Calculated properties

S substituting for Ir at the coincidence interface of IrAl(110) with Ta-terminated WC-type TaN(0001), areal solute density 1/1.14 nm⁻², commensurate 9:16 surface cells, θ = 5.9°, ε(TaN) = -0.4%, -4.2% by DFT-r2SCAN (remark: not checked against measurements; an idealized interface, with no sites tried inside the TaN; the host has moments that may be an artifact; the conductor would break within itself first) -> free-surface segregation energy E_seg^FS (solute on the TaN fracture surface, referenced to a substitutional site in bulk IrAl, negative if bound) -5.88 eV